DFT results

## TiZrHfN3 [Imm2]
PET-MAD-S 1.6 (machine-learned potential) results
remark: without LO-TO splitting
maximum zone-center phonon frequency (no LO-TO splitting): 548 cm⁻¹